DFT results

At the HSE06//r²SCAN+rVV10 level, the reaction S(g) → S(surface) on Si(100)-p(2×2) + 13.5 S/nm², adsorbed on the bare buckled-dimer surface (1.18 nm² surface cell) (remark: r2SCAN+rVV10 missed its lab check on metals; a rebuilt layer, which a real surface needn't reach) shows a mean reaction energy (from zero up to this coverage) of -4.41 eV.
According to rev-vdW-DF2//r²SCAN+rVV10, O adsorbed on clean Nb(110), coverage 1.1 nm⁻² (0.92 nm² surface cell) (remark: r2SCAN+rVV10 missed its lab check on level shifts) has a work function of 4.67 eV and a change in work function from the unmodified surface of -0.05 eV.